| Compound | Symmetry | Functional | Lattice constant a [Å] | Lattice constant c [Å] | experiment |
|---|---|---|---|---|---|
| Zr2TlC | P63/mmc | r2SCAN | 3.380 | 15.002 | a = 3.36, c = 14.79 Å (Cr2AlC type (H-phase)) |